DFT results

Task: estimate the HSE06 result for La substituting for Ba in antiperovskite Ba3SnO [Pm-3m] (8.33% La).
Answer: calculated HOMO-LUMO energy gap ΔE$_{HL}$ 0.000 eV

Q: What does HSE06 give for substitutional As on the O site ($\mathrm{As_{O}}$) (3-fold site) in orthorhombic perovskite LaInO$_{3}$ (1 out of 24)?
A: The calculated HOMO-LUMO energy gap ΔE$_{HL}$ is 1.369 eV, the net spin magnetization integrated over the cell is 1 Bohr magnetons and the highest spin moment of any atom is 0.427 Bohr magnetons.

Task: estimate the LDA result for the neutral Ga self-interstitial ($\mathrm{Ga_{i}}$) in AgGaTe$_{2}$ [P$\bar{4}$m2] (supercell of 32 atoms).
Answer: calculated HOMO-LUMO energy gap ΔE$_{HL}$ 0.000 eV

Task: estimate the PBEsol result for substitutional Al on the Hg site ($\mathrm{Al_{Hg}}$) (site 2 of 2) in CdHg$_{3}$Te$_{4}$ [Pmn2$_{1}$] (1 out of 12).
Answer: calculated HOMO-LUMO energy gap ΔE$_{HL}$ 0.000 eV